First-principles data

PBEsol predicts that the band of the O-H stretch of OH bonded to Hf (the 3rd highest in wavenumber of 3 such; one mode per cell) at the reacting site before the step Hf-O-H* + InMe3 → Hf-O-InMe2* + CH4 (earlier: HfCl4 binds at O-H and loses Cl as HCl, then H2O replaces the grafted group's Cl with OH, releasing HCl (three times)) on SiO2(101) (α-cristobalite, 4.9 single silanols/nm²) (computational cell 1.6 nm² in area) (remark: not checked against measurements) has an infrared intensity (per cell, field normal to the surface) of 23 km/mol.

r²SCAN predicts that platinum (Pt) (Fm-3m, No. 225) (under uniaxial tension along [111], all other stress components relaxed) (remark: a lower, probably false magnetic state was set aside; sensitive to the electronic smearing; past the first instability in r2SCAN) has a true tensile stress (at 5% tensile strain) of 7.49 GPa, a true tensile stress (at 7.5% tensile strain) of 11.4 GPa, a true tensile stress (at 10% tensile strain) of 14.8 GPa, a true tensile stress (at 12.5% tensile strain) of 17.7 GPa, a true tensile stress (at 15% tensile strain) of 20.0 GPa and a true tensile stress (at 17.5% tensile strain) of 21.6 GPa.

HSE06 predicts that interstitial Au in alpha-quartz GeO2 (P3121) (remark: a lower state may be missing; spin-orbit coupling matters here, and is left out; less sure for a partly filled d or f shell; the host's gap may be too narrow; this method missed its lab check) has a transition level above valence band (+2/+1) of 1.31 eV, a transition level below conduction band (+2/+1) of 4.27 eV, a transition level above valence band (+1/-1) of 4.55 eV and a transition level below conduction band (+1/-1) of 1.04 eV.

BEEF-vdW on rev-vdW-DF2 geometries predicts that an ordered monolayer of the amine C18H39N (R-NH2 → RNH2*, R = octadecyl) on clean Ni(111) (surface density 4.81 molecules per nm², 1 in each cell) (remark: this kind of calculation missed its lab check; such changes were mostly too negative) has a change in work function on coating of -3.06 eV.

r²SCAN predicts that a Ga atom (bonded to 4 O; to 5 O without the defect; 3.95 Å from the defect) at interstitial H (charge -1; as a hydroxyl; nearest metals Ga at 2.3 Å, Ga at 2.6 Å, In at 2.6 Å, Ga at 2.7 Å and In at 2.7 Å) in a-In-Ga-O (cation ratio In:Ga = 1:1) (remark: such values missed their lab check; a learned potential made the glass; metals trap two of the electrons, and in HSE06 such forms are almost never as stable as charge +1; includes a lasting rearrangement of the glass) has a quadrupole coupling C_Q of ⁷¹Ga of -20.3 MHz and a field-gradient asymmetry η of 0.75.

HSE06 on r²SCAN geometries gives an O atom (bonded to 3 In and 1 Ga; 2.69 Å from the defect) at an O vacancy holding one H (charge +1; as H on metal; the missing O was bonded to 2 Ga; nearest metals Ga at 1.8 Å, Ga at 2.4 Å, Zn at 2.7 Å, Ga at 2.9 Å and Zn at 3.0 Å) in a-InGaZnO (In:Ga:Zn = 1:4:1) (remark: such values missed their lab check; a learned potential made the glass) a quadrupole coupling C_Q of ¹⁷O of 2.52 MHz.

r²SCAN-D4//ωB97X-D3(BJ) predicts that the gas-phase proton-transfer reaction TiH2Br2 + H2 → TiH3Br + HBr (remark: the same calculation in ωB97M-V missed its lab check on transition metals' reaction enthalpies) has a reaction enthalpy at 298 K of 209.5 kJ/mol.

optB88-vdW//rev-vdW-DF2 gives the reaction C2* → 2 C* on Al/Cu-terminated η2-CuAl(001) (axes b < c < a) (remark: not checked against measurements) a reaction energy (each species adsorbed separately) of 0.65 eV.